Relaxed structures from a DFT study of interstitial C near the interface of nitrided SiO2 on 4H-SiC(11-20)

They can include metastable forms and reference structures, such as a clean host or a free molecule. Learned potentials proposed many of the starting structures, and made any amorphous part.

A periodic cell (C69H4N12O60Si107), relaxed in r2SCAN:
252
Lattice="10.6618 0 0 0 10.0772 0 0.2082 1.0451 27.3764" pbc="T T T"
C 2.741 2.132 0.546
Si 2.652 0.173 0.58
Si 0.965 2.881 0.616
Si 8.032 0.402 0.712
Si 9.967 5.386 0.662
Si 0.948 7.845 0.737
Si 6.217 7.816 0.688
C 6.32 9.69 0.684
Si 6.285 2.854 0.766
N 0.892 4.643 0.827
Si 4.607 5.287 0.758
N 1.021 9.608 0.829
N 7.871 2.152 0.894
N 6.231 4.606 0.88
N 4.643 7.039 0.878
N 10.025 7.138 0.873
Si 0.092 0.244 2.149
C 0.058 2.13 2.114
C 8.952 4.67 2.108
C 7.224 7.173 2.127
C 3.637 9.661 2.109
C 8.98 9.702 2.141
Si 5.394 0.266 2.183
C 5.365 2.148 2.23
Si 3.601 2.747 2.187
Si 8.929 2.78 2.16
C 3.601 4.643 2.201
Si 1.837 5.271 2.178
Si 7.182 5.285 2.181
C 1.897 7.153 2.175
Si 3.667 7.754 2.177
Si 8.998 7.8 2.156
Si 2.742 0.222 3.694
Si 8.088 0.254 3.718
C 2.715 2.121 3.714
C 8.081 2.154 3.736
Si 0.938 2.751 3.704
Si 6.287 2.771 3.75
C 0.955 4.644 3.724
C 6.3 4.664 3.744
Si 4.511 5.276 3.747
Si 9.842 5.282 3.711
C 4.54 7.177 3.731
C 9.862 7.186 3.72
Si 0.981 7.8 3.693
Si 6.321 7.8 3.705
C 0.961 9.689 3.717
C 6.306 9.693 3.712
C 1.866 7.169 5.216
C 7.227 7.177 5.229
Si 8.97 7.808 5.242
C 3.637 9.685 5.249
Si 0.079 0.234 5.261
Si 5.419 0.245 5.26
C 0.066 2.117 5.254
C 5.4 2.139 5.279
Si 3.617 2.755 5.269
Si 8.957 2.763 5.277
C 3.622 4.649 5.284
C 8.954 4.652 5.258
Si 1.843 5.265 5.271
Si 7.183 5.282 5.276
Si 3.667 7.797 5.261
C 8.966 9.693 5.263
C 4.654 7.187 6.743
Si 0.912 7.798 6.687
C 2.73 2.125 6.811
C 8.072 2.145 6.821
Si 0.946 2.732 6.797
Si 6.292 2.771 6.816
C 0.924 4.598 6.765
C 6.293 4.653 6.818
Si 4.508 5.288 6.829
Si 9.841 5.273 6.814
C 9.819 7.175 6.801
Si 6.371 7.809 6.766
C 0.969 9.664 6.83
C 6.313 9.699 6.799
Si 2.749 10.314 6.8
Si 8.081 10.331 6.811
C 2.341 6.979 7.882
C 5.407 2.144 8.349
Si 1.786 5.204 8.283
C 7.178 7.18 8.345
Si 3.852 7.872 8.271
C 3.648 9.721 8.349
Si 5.427 10.344 8.342
C 0.063 2.123 8.354
Si 3.621 2.743 8.367
Si 8.951 2.765 8.369
C 3.619 4.613 8.369
C 8.952 4.657 8.362
Si 7.173 5.284 8.358
Si 8.94 7.799 8.38
C 8.95 9.688 8.363
Si 10.721 10.312 8.376
C 1.184 6.963 8.591
C 2.714 2.119 9.912
C 8.048 2.143 9.913
Si 0.932 2.735 9.919
Si 6.272 2.774 9.892
C 0.941 4.602 9.917
C 6.274 4.661 9.9
Si 4.488 5.273 9.888
Si 9.828 5.286 9.915
C 4.512 7.18 9.891
Si 6.293 7.803 9.896
C 6.283 9.692 9.884
Si 2.726 10.305 9.912
Si 8.058 10.327 9.91
C 9.695 7.186 9.993
C 0.925 9.715 9.953
Si 0.753 7.865 10.078
C 5.376 2.154 11.423
C 3.609 4.666 11.44
Si 1.815 5.256 11.431
C 1.814 7.174 11.446
Si 3.603 7.802 11.436
Si 5.391 10.328 11.417
C 10.687 2.134 11.461
Si 3.584 2.769 11.455
Si 8.907 2.757 11.476
C 8.909 4.645 11.459
Si 7.134 5.291 11.45
C 7.116 7.187 11.459
Si 8.874 7.812 11.497
C 3.601 9.694 11.459
C 8.915 9.704 11.471
Si 10.69 10.332 11.51
C 2.651 2.151 13.041
Si 0.874 2.731 13.024
Si 6.234 2.779 12.988
C 0.913 4.634 12.992
C 6.245 4.667 13.027
Si 4.459 5.295 13.004
Si 9.822 5.288 12.973
C 4.508 7.178 13.02
C 9.854 7.178 12.996
Si 0.965 7.793 13.016
Si 6.27 7.804 13.003
C 6.269 9.699 12.966
Si 2.689 10.342 13.011
Si 8.045 10.312 13.034
C 8 2.136 13.056
C 0.932 9.683 13.096
N 10.557 2.012 14.34
N 5.204 2.15 14.263
N 3.47 4.632 14.322
N 1.982 7.114 14.277
N 7.286 7.146 14.3
Si 1.859 5.374 14.428
N 8.987 9.588 14.372
Si 5.325 10.466 14.382
Si 3.624 2.88 14.474
Si 7.217 5.382 14.477
Si 3.561 7.828 14.491
Si 8.902 7.824 14.474
C 3.629 9.694 14.492
Si 8.971 2.773 14.552
C 8.975 4.674 14.559
Si 10.579 10.338 14.581
H 3.114 10.053 15.393
O 6.332 10.127 15.589
O 0.892 5.156 15.745
H 8.394 2.274 15.82
O 6.441 4.919 15.818
O 9.606 7.112 15.785
Si 9.952 5.5 15.933
O 4.177 7.321 15.907
O 3.128 2.522 16.003
O 0.43 9.898 16.091
O 4.139 4.683 17.14
Si 5.723 5.046 17.24
Si 6.386 10.017 17.17
Si 3.321 3.319 17.42
O 9.514 5.035 17.421
Si 4.629 7.595 17.431
O 5.129 9.118 17.63
O 7.767 9.332 17.587
Si 0.522 9.973 17.724
O 6.406 1.41 17.788
O 5.83 6.563 17.773
O 0.37 1.445 18.132
O 1.885 3.578 18.084
O 6.391 3.999 18.266
O 1.951 9.445 18.269
O 4.208 2.498 18.512
O 3.412 7.336 18.46
O 10.074 9.138 18.575
Si 5.816 2.562 18.725
Si 0.934 2.659 19.018
Si 9.861 5.015 18.998
Si 8.519 9.275 19.01
O 0.419 6.047 19.306
Si 2.739 8.512 19.339
O 10.317 3.536 19.465
O 7.881 8.016 19.795
O 8.608 5.483 19.921
O 8.259 10.585 19.939
O 3.94 9.313 20.059
O 6.293 2.324 20.235
O 1.821 2.146 20.265
O 1.777 7.913 20.497
Si 0.654 6.788 20.733
Si 8.427 6.862 20.773
Si 7.203 1.198 20.963
O 9.896 7.402 21.231
Si 4.562 9.77 21.473
O 6.147 10.137 21.457
Si 2.356 1.829 21.74
O 3.747 1.029 21.847
O 1.04 5.705 21.88
O 7.462 6.627 22.037
O 8.06 1.952 22.117
O 1.173 0.977 22.458
O 4.308 8.567 22.524
O 2.657 3.166 22.61
O 9.699 4.1 22.63
O 7.017 4.211 22.933
Si 8.34 3.269 23.028
Si 0.193 5.146 23.147
Si 6.846 5.786 23.292
O 5.309 6.294 23.556
Si 4.952 7.873 23.829
O 10.182 6.354 23.954
O 6.405 8.527 24.035
Si 1.037 10.843 24.054
Si 2.33 3.392 24.179
O 1.222 4.548 24.232
O 10.152 10.707 24.431
O 1.942 9.594 24.491
O 8.606 2.784 24.559
O 7.696 5.976 24.667
O 1.658 2.061 24.806
O 8.901 8.254 25.023
O 7.576 10.521 24.994
O 3.62 3.74 25.071
Si 9.107 6.654 25.1
O 4.028 8.219 25.124
Si 8.912 1.327 25.18
Si 7.447 8.931 25.173
Si 2.87 9.176 25.745
Si 4.062 3.992 26.602
O 9.55 6.12 26.563
O 6.926 8.398 26.6
O 3.411 10.491 26.596
O 9.187 1.312 26.766
O 5.615 3.473 26.814
H 0.429 3.61 26.759
O 4.132 5.62 26.826
O 1.891 8.373 26.755
H 5.99 11.085 27.171

A periodic cell (C69H4N12O60Si107, charge +2), relaxed in r2SCAN:
252
Lattice="10.6618 0 0 0 10.0772 0 0.2082 1.0451 27.3764" pbc="T T T"
Si 2.634 0.201 0.542
C 2.729 2.158 0.532
Si 0.953 2.907 0.599
Si 9.954 5.409 0.647
Si 8.025 0.427 0.691
Si 4.598 5.307 0.737
Si 6.216 7.843 0.658
Si 0.934 7.871 0.725
C 6.311 9.715 0.672
Si 6.277 2.878 0.75
N 0.879 4.668 0.837
N 1.009 9.632 0.826
N 7.858 2.176 0.896
N 6.218 4.63 0.882
N 4.637 7.062 0.854
N 10.016 7.161 0.875
Si 0.075 0.269 2.132
C 0.046 2.157 2.112
Si 8.918 2.803 2.15
C 8.941 4.694 2.11
C 7.215 7.198 2.119
Si 3.642 7.785 2.105
Si 8.989 7.828 2.14
C 3.622 9.691 2.089
C 8.967 9.726 2.137
Si 5.383 0.293 2.159
C 5.353 2.174 2.226
Si 3.588 2.774 2.158
C 3.588 4.669 2.198
Si 1.822 5.297 2.174
Si 7.175 5.31 2.168
C 1.88 7.181 2.188
Si 2.704 0.282 3.638
Si 8.086 0.276 3.708
C 2.693 2.161 3.693
C 8.072 2.177 3.738
Si 0.915 2.783 3.696
Si 6.28 2.792 3.736
C 0.94 4.675 3.737
C 6.289 4.691 3.746
Si 4.498 5.282 3.733
Si 9.824 5.303 3.704
C 4.538 7.191 3.674
C 9.849 7.205 3.717
Si 0.957 7.824 3.705
Si 6.328 7.831 3.672
C 0.944 9.715 3.714
C 6.296 9.716 3.704
Si 3.531 7.953 4.995
Si 5.417 0.284 5.233
C 7.236 7.192 5.215
C 3.606 9.776 5.212
Si 0.077 0.265 5.262
C 0.062 2.155 5.264
C 5.39 2.162 5.273
Si 3.593 2.735 5.253
Si 8.95 2.786 5.272
C 3.6 4.643 5.285
C 8.942 4.673 5.267
Si 1.823 5.286 5.275
Si 7.169 5.289 5.275
C 1.86 7.201 5.269
Si 9.014 7.825 5.251
C 8.963 9.713 5.264
C 4.782 7.591 6.341
Si 6.572 7.952 6.749
Si 8.114 0.298 6.816
C 2.72 2.126 6.821
C 8.071 2.172 6.824
Si 6.282 2.742 6.825
Si 0.94 2.762 6.816
C 6.269 4.649 6.831
C 0.944 4.659 6.822
Si 9.828 5.289 6.818
C 9.849 7.187 6.814
Si 0.958 7.815 6.82
C 0.95 9.694 6.822
C 6.321 9.773 6.8
Si 2.712 10.319 6.808
Si 4.448 4.988 6.896
C 4.27 6.843 7.215
C 7.167 7.194 8.329
C 5.378 2.124 8.359
C 10.718 2.14 8.362
Si 3.581 2.683 8.411
Si 8.942 2.772 8.384
C 3.562 4.545 8.436
C 8.935 4.662 8.362
Si 1.8 5.24 8.392
Si 7.16 5.284 8.37
C 1.788 7.153 8.385
Si 8.972 7.809 8.369
C 3.612 9.67 8.361
C 8.953 9.697 8.361
Si 0.067 10.325 8.383
Si 5.404 10.317 8.369
Si 3.477 7.836 8.619
C 2.695 2.101 9.948
C 8.042 2.138 9.914
Si 0.919 2.741 9.932
Si 6.264 2.756 9.908
C 0.92 4.63 9.922
C 6.268 4.653 9.902
Si 4.486 5.238 9.946
Si 9.807 5.267 9.926
C 9.816 7.164 9.907
Si 0.913 7.79 9.947
Si 6.287 7.807 9.904
C 0.937 9.674 9.935
C 6.278 9.684 9.889
Si 8.061 10.321 9.917
C 4.508 7.152 9.97
Si 2.707 10.305 9.956
C 5.376 2.141 11.432
C 1.837 7.163 11.439
C 7.165 7.176 11.422
Si 5.396 10.318 11.439
C 10.694 2.12 11.459
Si 3.583 2.746 11.496
Si 8.911 2.741 11.488
C 3.604 4.639 11.466
C 8.912 4.635 11.461
Si 1.818 5.253 11.464
Si 7.141 5.279 11.463
Si 3.616 7.788 11.529
Si 8.949 7.798 11.457
C 3.608 9.68 11.48
C 8.932 9.687 11.454
Si 10.708 10.303 11.507
Si 0.881 2.713 13.041
Si 6.245 2.764 13.004
C 0.919 4.616 12.998
C 6.256 4.654 13.029
Si 4.472 5.276 13.038
Si 9.832 5.276 12.987
C 9.875 7.164 12.973
Si 0.98 7.782 13.01
Si 6.309 7.792 13.002
C 6.285 9.684 12.966
Si 2.695 10.329 13.044
Si 8.061 10.294 13.037
C 2.658 2.134 13.064
C 8.011 2.12 13.055
C 4.545 7.16 13.053
C 0.942 9.669 13.094
N 10.562 1.996 14.34
N 5.215 2.132 14.265
N 3.479 4.614 14.334
N 2.005 7.096 14.258
N 7.316 7.13 14.283
Si 1.871 5.361 14.445
N 9.003 9.572 14.359
Si 5.344 10.447 14.402
Si 3.637 2.862 14.508
Si 7.232 5.37 14.492
Si 3.578 7.814 14.527
Si 8.925 7.813 14.465
C 3.644 9.678 14.51
Si 8.981 2.76 14.566
C 8.987 4.661 14.563
Si 10.59 10.322 14.595
H 3.139 10.037 15.418
O 6.36 10.104 15.591
O 0.903 5.143 15.748
H 8.392 2.257 15.823
O 6.439 4.918 15.816
O 9.636 7.102 15.761
Si 9.965 5.491 15.949
O 4.182 7.295 15.929
O 3.145 2.502 16.023
O 0.444 9.874 16.087
O 4.149 4.667 17.138
Si 6.4 10.003 17.182
Si 5.731 5.033 17.254
Si 3.33 3.309 17.447
O 9.511 5.037 17.425
Si 4.64 7.579 17.459
O 5.137 9.105 17.621
O 7.784 9.326 17.592
Si 0.534 9.96 17.732
O 6.4 1.403 17.777
O 5.844 6.55 17.783
O 0.375 1.438 18.106
O 1.885 3.571 18.082
O 6.41 3.981 18.26
O 1.965 9.435 18.265
O 4.217 2.495 18.537
O 3.417 7.321 18.474
O 10.086 9.124 18.576
Si 5.829 2.55 18.735
Si 0.928 2.647 19.01
Si 9.857 5.006 19.01
Si 8.532 9.265 19.02
O 0.417 6.035 19.312
Si 2.743 8.503 19.348
O 10.308 3.519 19.453
O 7.885 8.005 19.793
O 8.601 5.471 19.926
O 8.273 10.574 19.947
O 3.952 9.301 20.058
O 6.313 2.312 20.238
O 1.812 2.124 20.251
O 1.773 7.911 20.5
Si 0.654 6.781 20.737
Si 8.426 6.853 20.777
Si 7.215 1.185 20.972
O 9.894 7.387 21.239
Si 4.567 9.768 21.471
O 6.153 10.127 21.462
Si 2.357 1.82 21.724
O 3.75 1.029 21.837
O 1.048 5.7 21.885
O 7.456 6.626 22.041
O 8.064 1.94 22.133
O 1.176 0.969 22.452
O 4.298 8.574 22.532
O 2.648 3.162 22.591
O 9.691 4.104 22.624
O 7.009 4.207 22.938
Si 8.336 3.27 23.023
Si 0.192 5.139 23.141
Si 6.838 5.782 23.288
O 5.305 6.295 23.567
Si 4.951 7.875 23.824
O 10.191 6.346 23.963
O 6.401 8.536 24.037
Si 1.038 10.839 24.043
Si 2.326 3.384 24.156
O 1.209 4.528 24.235
O 10.157 10.713 24.44
O 1.923 9.578 24.496
O 8.606 2.798 24.563
O 7.688 5.979 24.669
O 1.681 2.046 24.804
O 8.907 8.257 25.018
O 7.58 10.529 25.015
O 3.616 3.75 25.054
Si 9.101 6.654 25.083
O 4.035 8.223 25.136
Si 8.916 1.341 25.17
Si 7.456 8.937 25.156
Si 2.869 9.175 25.73
Si 4.054 4.011 26.571
O 9.533 6.134 26.567
O 6.944 8.405 26.598
O 3.403 10.5 26.591
O 9.192 1.338 26.767
O 5.604 3.494 26.812
H 0.406 3.638 26.752
O 4.116 5.637 26.822
O 1.908 8.383 26.778
H 5.986 11.107 27.153

A periodic cell (C69H4N12O60Si107), relaxed in r2SCAN:
252
Lattice="10.6618 0 0 0 10.0772 0 0.2082 1.0451 27.3764" pbc="T T T"
C 2.715 2.136 0.548
Si 2.626 0.175 0.584
Si 0.94 2.884 0.624
Si 8.009 0.404 0.716
Si 9.944 5.392 0.667
Si 6.194 7.822 0.695
Si 0.923 7.851 0.739
C 6.296 9.694 0.689
Si 6.261 2.857 0.767
N 0.868 4.646 0.841
Si 4.583 5.292 0.753
N 0.995 9.615 0.83
N 7.847 2.156 0.894
N 6.208 4.611 0.873
N 4.62 7.043 0.885
N 10.001 7.142 0.881
C 0.036 2.14 2.123
C 8.935 4.672 2.109
C 7.204 7.177 2.133
C 3.61 9.665 2.114
C 8.957 9.704 2.143
Si 0.067 0.251 2.155
Si 5.367 0.268 2.187
C 5.336 2.15 2.229
Si 3.573 2.75 2.188
Si 8.905 2.781 2.163
C 3.571 4.649 2.196
Si 1.81 5.281 2.18
Si 7.165 5.29 2.172
C 1.866 7.159 2.178
Si 3.639 7.759 2.186
Si 8.976 7.804 2.166
Si 2.715 0.225 3.702
Si 8.063 0.244 3.721
C 2.689 2.124 3.719
C 8.047 2.141 3.729
Si 0.914 2.747 3.724
Si 6.259 2.767 3.746
C 6.269 4.659 3.713
Si 4.513 5.28 3.717
Si 9.809 5.296 3.72
C 4.525 7.183 3.738
C 9.827 7.193 3.74
Si 0.956 7.828 3.703
Si 6.293 7.807 3.71
C 0.931 9.7 3.712
C 6.279 9.697 3.716
C 0.938 4.654 3.769
Si 1.995 5.398 5.147
C 10.679 2.077 5.242
C 8.838 4.631 5.199
Si 7.104 5.288 5.248
C 1.905 7.258 5.168
Si 5.4 0.252 5.269
C 5.382 2.144 5.286
Si 3.596 2.748 5.268
Si 8.912 2.74 5.267
C 3.667 4.633 5.256
C 7.146 7.178 5.256
Si 3.649 7.841 5.263
Si 8.923 7.798 5.276
C 3.625 9.715 5.258
C 8.928 9.677 5.268
Si 0.058 10.253 5.286
C 2.704 2.139 6.824
C 8.044 2.134 6.827
Si 0.88 2.577 6.819
Si 6.269 2.77 6.823
C 0.467 4.364 6.802
C 6.272 4.66 6.825
Si 4.503 5.29 6.829
Si 9.541 5.258 6.795
C 9.738 7.129 6.813
C 4.491 7.189 6.828
Si 0.96 7.467 6.825
Si 6.273 7.802 6.812
C 0.939 9.609 6.827
C 6.277 9.691 6.812
Si 2.7 10.284 6.817
Si 8.056 10.311 6.818
C 1.296 5.448 6.853
C 5.391 2.146 8.36
C 10.687 2.078 8.396
Si 8.918 2.737 8.385
Si 3.611 2.756 8.377
C 3.7 4.638 8.41
C 8.866 4.628 8.41
Si 7.122 5.287 8.393
C 7.15 7.176 8.362
Si 3.655 7.846 8.395
Si 8.929 7.794 8.357
C 3.629 9.72 8.367
C 8.934 9.674 8.364
Si 5.401 10.334 8.353
Si 10.724 10.254 8.369
Si 2.037 5.403 8.516
C 1.915 7.264 8.479
C 2.719 2.142 9.924
C 8.04 2.128 9.929
Si 0.94 2.751 9.903
Si 6.269 2.764 9.908
C 0.964 4.652 9.879
C 6.287 4.651 9.942
Si 4.543 5.287 9.947
Si 9.834 5.289 9.895
C 4.534 7.186 9.933
C 9.849 7.181 9.891
Si 0.967 7.831 9.943
Si 6.297 7.81 9.907
C 6.283 9.696 9.891
Si 2.729 10.323 9.919
Si 8.062 10.315 9.911
C 0.95 9.701 9.951
C 5.384 2.153 11.437
C 7.195 7.19 11.433
Si 8.98 7.806 11.437
Si 5.404 10.329 11.424
C 10.714 2.145 11.454
Si 3.597 2.772 11.471
Si 8.929 2.753 11.472
C 8.949 4.648 11.454
C 3.625 4.665 11.459
Si 1.838 5.274 11.453
Si 7.176 5.294 11.459
C 1.855 7.18 11.454
Si 3.638 7.806 11.468
C 3.616 9.703 11.469
C 8.95 9.697 11.454
Si 10.724 10.325 11.491
Si 0.898 2.73 13.025
Si 6.259 2.778 12.992
C 0.941 4.632 12.995
C 6.279 4.668 13.033
Si 4.492 5.298 13.019
Si 9.856 5.29 12.972
C 4.564 7.18 13.034
C 9.899 7.178 12.974
Si 1.005 7.797 13.003
Si 6.33 7.805 12.99
C 6.301 9.7 12.963
Si 2.712 10.344 13.02
Si 8.078 10.305 13.021
C 8.027 2.134 13.051
C 2.673 2.152 13.053
C 0.958 9.687 13.094
N 10.581 2.013 14.338
N 5.233 2.15 14.27
N 3.503 4.633 14.332
N 2.024 7.115 14.271
N 7.331 7.146 14.292
Si 1.893 5.379 14.431
N 9.016 9.587 14.361
Si 5.356 10.463 14.383
Si 8.997 2.773 14.549
Si 3.652 2.88 14.483
Si 7.25 5.387 14.481
Si 3.602 7.83 14.499
Si 8.944 7.824 14.451
C 3.659 9.695 14.497
C 9.006 4.675 14.557
Si 10.605 10.337 14.576
H 3.15 10.052 15.402
O 6.358 10.122 15.593
O 0.924 5.156 15.745
H 8.416 2.278 15.817
O 6.471 4.938 15.825
O 9.652 7.116 15.761
Si 9.985 5.504 15.928
O 4.205 7.326 15.921
O 3.153 2.524 16.01
O 0.447 9.899 16.091
O 4.163 4.687 17.142
Si 5.746 5.054 17.246
Si 6.408 10.022 17.174
Si 3.342 3.325 17.426
O 9.538 5.052 17.417
Si 4.651 7.601 17.447
O 5.153 9.124 17.642
O 7.791 9.343 17.592
Si 0.536 9.979 17.723
O 6.423 1.418 17.786
O 5.849 6.567 17.791
O 0.385 1.453 18.124
O 1.904 3.584 18.087
O 6.414 4.002 18.267
O 1.964 9.451 18.27
O 4.226 2.505 18.52
O 3.43 7.345 18.472
O 10.091 9.147 18.584
Si 5.835 2.567 18.727
Si 0.947 2.664 19.014
Si 9.876 5.025 18.996
Si 8.535 9.282 19.017
O 0.433 6.055 19.312
Si 2.748 8.521 19.345
O 10.33 3.543 19.458
O 7.89 8.021 19.794
O 8.62 5.49 19.917
O 8.269 10.586 19.952
O 3.946 9.329 20.064
O 6.308 2.328 20.237
O 1.825 2.145 20.264
O 1.785 7.922 20.503
Si 0.661 6.798 20.739
Si 8.433 6.866 20.773
Si 7.211 1.202 20.972
O 9.9 7.409 21.233
Si 4.562 9.783 21.482
O 6.148 10.147 21.467
Si 2.35 1.833 21.744
O 3.744 1.04 21.858
O 1.041 5.716 21.891
O 7.462 6.63 22.032
O 8.065 1.959 22.126
O 1.165 0.979 22.457
O 4.301 8.577 22.527
O 2.638 3.173 22.612
O 9.693 4.114 22.638
O 7.011 4.218 22.933
Si 8.336 3.279 23.035
Si 0.186 5.16 23.155
Si 6.839 5.794 23.288
O 5.302 6.301 23.551
Si 4.94 7.879 23.833
O 10.175 6.37 23.959
O 6.392 8.532 24.043
Si 1.02 10.847 24.053
Si 2.313 3.396 24.182
O 1.212 4.559 24.241
O 10.135 10.713 24.43
O 1.925 9.598 24.492
O 8.596 2.793 24.566
O 7.688 5.985 24.664
O 1.637 2.067 24.806
O 8.886 8.264 25.034
O 7.559 10.529 24.997
O 3.605 3.738 25.072
Si 9.096 6.664 25.103
O 4.009 8.222 25.126
Si 8.897 1.334 25.184
Si 7.431 8.94 25.182
Si 2.849 9.178 25.748
Si 4.04 3.993 26.604
O 9.537 6.125 26.565
O 6.906 8.404 26.607
O 3.389 10.493 26.601
O 9.167 1.315 26.771
O 5.591 3.474 26.816
H 0.402 3.62 26.767
O 4.108 5.623 26.822
O 1.866 8.378 26.755
H 5.965 11.087 27.175
